Calculated properties

Q: What does DFT-PBE give for a surface of H–Si–Si(O)–OH dimers strained by +0.5%?
A: The combined strain and steric hindrance energy is 0.73 eV per dimer and the ionization potential (IP) is 5.11 eV.

Task: estimate the DFT-PBE result for a surface with H-Si-O-Si(O)(O)-OH dimer units.
Answer: combined strain and steric hindrance energy 0.13 eV per dimer and ionization potential (IP) 4.81 eV

Q: What does DFT-PBE give for the Si(O)(O)–O–Si(O) dimer terminated by F (left) and CH3 (right) at −1% strain?
A: The combined strain and steric hindrance energy is 1.11 eV per dimer and the ionization potential (IP) is 4.79 eV.

Task: estimate the DFT-PBE result for H–Si–S–Si–CCH dimers at +1% strain.
Answer: combined strain and steric hindrance energy 0.27 eV per dimer and ionization potential (IP) 4.38 eV

Task: estimate the DFT-PBE result for Br–Si(O)–S–Si–H dimers at +1% strain.
Answer: combined strain and steric hindrance energy 0.89 eV per dimer and ionization potential (IP) 5.41 eV

Task: estimate the DFT-PBE result for the HSi–Si(NH2) dimer structure (ε = +1%).
Answer: combined strain and steric hindrance energy 0.06 eV per dimer and ionization potential (IP) 4.03 eV

Q: What does DFT-PBE give for the H2N-Si-NH-Si-Br dimer configuration?
A: The combined strain and steric hindrance energy is 0.39 eV per dimer and the ionization potential (IP) is 4.70 eV.

Q: What does DFT-PBE give for a −1% strained surface of F–Si–CH2–Si–NH2 dimers?
A: The combined strain and steric hindrance energy is 0.36 eV per dimer and the ionization potential (IP) is 4.21 eV.

Q: What does DFT-PBE give for H3CO–Si–Si–NH2 dimers at −1% strain?
A: The combined strain and steric hindrance energy is 0.16 eV per dimer and the ionization potential (IP) is 3.66 eV.

Q: What does DFT-PBE give for NC–Si–Si–H dimers at +1.5% strain?
A: The combined strain and steric hindrance energy is 0.10 eV per dimer.

Q: What does DFT-PBE give for the H–Si(O)–S–Si–CH3 dimer under +0.5% strain?
A: The combined strain and steric hindrance energy is 1.25 eV per dimer and the ionization potential (IP) is 4.77 eV.